[r2SCAN] Ca2Bi2O7 (space group Pnma), (110) surface: γ_surf = 0.77 J/m2
[r2SCAN] Ag5In5Sn2(SO4)12 (space group P2/m), (001) surface (remark: may be polar): γ_surf = 0.63 J/m2
[r2SCAN+rVV10] tetragonal KPtS4V (space group P42/mnm), (001) surface (remark: may be polar): γ_surf = 0.51 J/m2
[r2SCAN] triclinic CrO24Sn7Sr8 (space group P-1), (100) surface: γ_surf = 1.28 J/m2
[r2SCAN] rhombohedral LuN2Sc (space group R-3m), (10-14) surface: γ_surf = 1.32 J/m2
[r2SCAN] tetragonal CoSe4Zn3 (space group P-4m2), (113) surface: γ_surf = 0.63 J/m2
[r2SCAN] NiAs-type magnesium selenide, (10-12) surface: γ_surf = 0.63 J/m2
[r2SCAN+rVV10] rhombohedral CuLiLu2Se4 (space group R3m), (0001) surface: γ_surf = 0.51 J/m2